tetragonal Ti3TaNb4Ru8 in P4mm, (100) biaxial strain, ε = +1% by r²SCAN → lattice constant c 26.38 Å, density 10.09 g/cm3, mean nearest-neighbour (NN) spacing 2.683 Å, min. Nb–1NN distance 2.709 Å, longest center-to-vertex distance in the Nb coordination polyhedron 3.437 Å, perpendicular strain ε⊥ along the (100) normal -0.740 %
trigonal CsRbPb2Sn2O7 in P3, +3% [1-100] uniaxial strain by PBEsol (remark: doubtful: the cells may differ in a second way, such as a distortion that only some of them made, so their differences needn't come from the stated change) → lattice constant c 8.566 Å, density 5.685 g/cm3, mean nearest-neighbour (NN) spacing 2.152 Å, min. Sn–1NN distance 1.951 Å, longest center-to-vertex distance in the Sn coordination polyhedron 1.981 Å, mean lateral strain ε_lat -1.456 %
trigonal ordered Ga0.5Al0.5Sb in P3m1, (10-10) biaxial strain, ε = -1% by PBEsol → lattice constant c 21.01 Å, density 4.963 g/cm3, mean nearest-neighbour (NN) spacing 2.637 Å, min. Ga–1NN distance 2.625 Å, longest center-to-vertex distance in the Ga coordination polyhedron 2.651 Å, perpendicular strain ε⊥ along the (10-10) normal 0.669 %
SnHf3O8 in P3m1, -1% biaxial strain in the (10-10) plane by PBEsol → lattice constant c 10.19 Å, density 3.686 g/cm3, mean nearest-neighbour (NN) spacing 1.924 Å, min. Hf–1NN distance 1.917 Å, longest center-to-vertex distance in the Hf coordination polyhedron 1.935 Å, perpendicular strain ε⊥ along the (10-10) normal 1.439 %
ilmenite-type zinc metagermanate in R-3, +2% [1-100] uniaxial strain by PBE → lattice constant c 14.07 Å, density 5.920 g/cm3, mean nearest-neighbour (NN) spacing 1.923 Å, min. O–1NN distance 1.892 Å, longest center-to-vertex distance in the O coordination polyhedron 2.038 Å, mean lateral strain ε_lat -0.550 %; vs lab value: ZnGeO3 (ilmenite type, high-pressure phase, R-3): a = 4.957, c = 13.86 Å
tetragonal PTO in P4mm, +1.5% [001] uniaxial strain by PBEsol (remark: doubtful) → lattice constant c 4.321 Å; vs lab value: unstrained PbTiO3 (tetragonal, P4mm): a = 3.902, c = 4.147 Å
niccolite (nickel arsenide), +2.25% [11-20] uniaxial strain by PBE → lattice constant c 5.021 Å, density 7.582 g/cm3, mean nearest-neighbour (NN) spacing 2.455 Å, min. As–1NN distance 2.455 Å, longest center-to-vertex distance in the As coordination polyhedron 2.467 Å, mean lateral strain ε_lat -0.824 %; vs lab value: unstrained NiAs (NiAs type, P63/mmc): a = 3.6, c = 5.01 Å; unstrained NiAs (niccolite, hexagonal, P63/mmc): density = 7.77 g/cm³
rhombohedral ordered Sn0.2Si0.8C in R3m, -0.8% [1-100] uniaxial strain by PBEsol → lattice constant c 39.20 Å, density 4.263 g/cm3, mean nearest-neighbour (NN) spacing 1.899 Å, min. Sn–1NN distance 2.049 Å, longest center-to-vertex distance in the Sn coordination polyhedron 2.191 Å, mean lateral strain ε_lat 0.135 %
Ni4AgCuSn2 in R-3m, +1.6% uniaxial strain along [1-100] by PBE → lattice constant c 21.21 Å, density 9.416 g/cm3, mean nearest-neighbour (NN) spacing 2.574 Å, min. Cu–1NN distance 2.534 Å, longest center-to-vertex distance in the Cu coordination polyhedron 2.626 Å, mean lateral strain ε_lat -0.705 %
hexagonal AgCuAl2 in P-6m2, (10-10) biaxial strain, ε = +1% by PBEsol → lattice constant c 8.472 Å, density 6.269 g/cm3, mean nearest-neighbour (NN) spacing 2.619 Å, min. Al–1NN distance 2.562 Å, longest center-to-vertex distance in the Al coordination polyhedron 2.878 Å, perpendicular strain ε⊥ along the (10-10) normal -0.809 %
Ge13Si in R3m, +1.5% biaxial strain in the (10-10) plane by r²SCAN → lattice constant c 69.56 Å, density 4.983 g/cm3, mean nearest-neighbour (NN) spacing 2.452 Å, min. Si–1NN distance 2.428 Å, longest center-to-vertex distance in the Si coordination polyhedron 2.455 Å, perpendicular strain ε⊥ along the (10-10) normal -0.606 %
B6N5Sb in P-62m by rev-vdW-DF2 (remark: doubtful) → lattice constant c 6.744 Å
trigonal LiAg2H6 in P321, (10-10) biaxial strain, ε = -3% by PBEsol → lattice constant c 4.192 Å, density 4.938 g/cm3, mean nearest-neighbour (NN) spacing 1.812 Å, min. H–1NN distance 1.785 Å, longest center-to-vertex distance in the H coordination polyhedron 1.976 Å, perpendicular strain ε⊥ along the (10-10) normal 2.190 %
SnGe2Si2 in R3m, -3.6% biaxial strain in the (0001) plane by PBE (remark: doubtful: this method may have relaxed the cell to another structure than the given one) → lattice constant c 54.13 Å, density 4.413 g/cm3, mean nearest-neighbour (NN) spacing 2.469 Å, min. Sn–1NN distance 2.678 Å, longest center-to-vertex distance in the Sn coordination polyhedron 3.028 Å, perpendicular strain ε⊥ along the (0001) normal 5.856 %
FeCo7 in P4/mmm, -0.5% uniaxial strain along [100] by PBEsol → lattice constant c 6.986 Å, density 9.268 g/cm3, mean nearest-neighbour (NN) spacing 2.441 Å, min. Fe–1NN distance 2.451 Å, longest center-to-vertex distance in the Fe coordination polyhedron 2.483 Å, mean lateral strain ε_lat 0.195 %
rhombohedral In7PAs6 in R3, (11-20) biaxial strain, ε = +1.5% by PBEsol → lattice constant c 10.65 Å, density 5.385 g/cm3, mean nearest-neighbour (NN) spacing 2.616 Å, min. In–1NN distance 2.566 Å, longest center-to-vertex distance in the In coordination polyhedron 2.660 Å, perpendicular strain ε⊥ along the (11-20) normal -1.158 %